Computed values

When SiH3CH3(ads) → CH3(ads) + SiH3(ads) on Mo3Si(110) (Si termination, Br precoverage 7.4 nm⁻²) (1.35 nm² cell) is calculated with harmonic transition-state theory on optB88-vdW//rev-vdW-DF2 (remark: the same calculation in rev-vdW-DF2 missed its lab check on clean surfaces' barriers), the log10 k_f(200 °C) in s⁻¹ is -6.6, the log10 k_f(300 °C) in s⁻¹ is -3.8, the log10 k_f(400 °C) in s⁻¹ is -1.9 and the log10 γ (reaction probability per gas-phase collision with the surface, no blocking by the layer, 300 °C) is -16.0.

When the surface reaction Al(Me-amd)I2* ⟶ AlI2* + Me-amd* on an Al-terminated NiAl(100) slab (Me-amd: N,N'-dimethylacetamidinate) is calculated with harmonic transition-state theory on optB88-vdW//rev-vdW-DF2 (remark: the same calculation in rev-vdW-DF2 missed its lab check on barriers; a bond is so stretched that an adsorbate may be little more than its pieces; the surface itself rearranges; only an estimate, as no saddle converged; further bonds break past the saddle), the log10 k_f(200 °C) in s⁻¹ is 1.4, the log10 k_f(300 °C) in s⁻¹ is 3.2 and the log10 k_f(400 °C) in s⁻¹ is 4.6.